Simulation summary

Crystal  Case  Theory  Remark  Result
rutile-phase TiO2 with 1 substitutional Ge on the Ti sublattice per 8-formula-unit supercell  (110) film at 0% biaxial strain, space group C2/m  DFT-PBEsol  not checked against measurements; for one orientation of the dopants  calculated E_gap 1.87 eV
polar Pca2₁ ZrO2 containing Y on 6.25% of cation sites together with compensating O-site vacancies on 1.56% of O sites  (111) film at -2% biaxial strain, one quasi-random Zr30Y2O63 cell  HSE06 on r²SCAN+rVV10 geometries  not checked against measurements  calculated E_gap (counting any defect levels) 4.79 eV
wz-GaN:Zn,Mo with 6.25% Zn and 2.08% Mo as percentages of all cation sites  stress-free, one quasi-random Ga44Zn3MoN48 cell  r²SCAN+rVV10  the same calculation in HSE06 missed its lab check  calculated E_gap (counting any defect levels) 1.08 eV
tetragonal (P42/nmc) HfO2 co-doped with Gd on 12.5% and Ce on 6.25% of the cation sites, with compensating vacancies on 3.12% of the O sites  stress-free, one quasi-random Hf26Gd4Ce2O62 cell  HSE06 on r²SCAN+rVV10 geometries  not checked against measurements; the tetragonal cell is distorted, and is tetragonal only on average; 4f levels left out  calculated E_gap (counting any defect levels) 3.52 eV
Al0.67Sc0.33N in the flat-layer P6_3/mmc-type hexagonal structure (planarity imposed), with Zn on 4.17% and Ti on 4.17% of cation sites  stress-free, one quasi-random Al28Sc16Ti2Zn2N48 cell  HSE06 on r²SCAN+rVV10 geometries  this method missed its lab check  calculated E_gap (counting any defect levels) 2.27 eV
anatase TiO2 with 2 Ga for Ti and 1 O vacancy in 16 formula units  lowest arrangement found, stress-free, space group P2/m  HSE06 on r²SCAN+rVV10 geometries  not checked against measurements; its symmetry isn't settled  calculated E_gap 3.92 eV
polar orthorhombic (Pca21) Hf0.5Zr0.5O2 with La on 6.25% of the cation sites, Ti on 3.12% of the cation sites and compensating vacancies on 1.56% of the O sites  stress-free, one quasi-random Zr15Hf14La2TiO63 cell  HSE06 on r²SCAN+rVV10 geometries  not checked against measurements  calculated E_gap (counting any defect levels) 4.66 eV
monoclinic (P21/c) ZrO2 with La on 6.25% of the cation sites, Gd on 6.25% of the cation sites and compensating vacancies on 3.12% of the O sites  stress-free, one quasi-random Zr28La2Gd2O62 cell  DFT-r2SCAN  not checked against measurements; 4f levels left out  calculated E_gap (counting any defect levels) 4.22 eV
AbA BcB CaC AbA BcB CaC homostructure of 6 MoS2 layers  sites lettered from the bottom, anions in capitals  DFT (LDA)  not checked against measurements  calculated E_gap 0.64 eV
Gd-substituted AlN in the layered hexagonal phase, kept flat, with Gd at 8.33% cation-site occupancy  clamped to the wurtzite phase's (0001) plane at +2% biaxial strain, one quasi-random Al44Gd4N48 cell  DFT (LDA)  the same calculation in HSE06 missed its lab check; 4f levels left out  calculated E_gap (counting any defect levels) 2.39 eV
monoclinic (P21/c) ZrO2 with La on 3.12% and Ga on 3.12% of cation sites and compensating vacancies on 1.56% of O sites  stress-free, one quasi-random Zr30LaGaO63 cell  HSE06 on r²SCAN+rVV10 geometries  not checked against measurements  calculated E_gap (counting any defect levels) 4.87 eV
ZrO2 (Pca2₁) doped with Ti at 6.25% of the cation sublattice  (111) film at +3% biaxial strain, one quasi-random Zr30Ti2O64 cell, uniform polarization reversal through the tetragonal structure  HSE06 on r²SCAN+rVV10 geometries  the polar phase is strongly distorted  calculated E_gap (at the transition state) 4.71 eV
monoclinic (P21/c) Hf0.5Zr0.5O2 with Ga on 3.12% of the cation sites and F on 1.56% of the anion sites  stress-free, one quasi-random Zr16Hf15GaO63F cell  HSE06 on r²SCAN+rVV10 geometries  not checked against measurements  calculated E_gap (counting any defect levels) 5.34 eV
orthorhombic antipolar ZrO2 (space group No. 61, Pbca) containing gallium on 12.5% and niobium on 12.5% of its cation sites  stress-free, one quasi-random Zr24Ga4Nb4O64 cell  HSE06 on r²SCAN+rVV10 geometries  not checked against measurements  calculated E_gap (counting any defect levels) 4.53 eV
rock salt AlN with Mg on 4.17% of the cation sites and V on 2.08% of the cation sites  stress-free, one quasi-random Al45Mg2VN48 cell  HSE06 on r²SCAN+rVV10 geometries  this method missed its lab check  calculated E_gap (counting any defect levels) 1.54 eV
wurtzite AlN containing 37.5 at.% scandium relative to total cations  stress-free, one quasi-random Al30Sc18N48 cell  DFT-HSE06  this method missed its lab check  calculated E_gap (counting any defect levels) 4.59 eV